Q: What does r2SCAN meta-GGA give for orthorhombic In₄Ga₂NPSb₄ (No. 25) (remark: doubtful: the cell and its end members may not have kept one structure)?
A: The energy of mixing from In6NPSb4 and Ga6NPSb4 in the Pmm2 structure is 57.12 meV/atom.

Q: What does PET-OMat-S (machine-learned potential) give for orthorhombic InGa₅NPSb₄ (No. 25) (remark: doubtful: the cell and its end members may not have kept one structure)?
A: The energy of mixing from In6NPSb4 and Ga6NPSb4 in the Pmm2 structure is -29.70 meV/atom.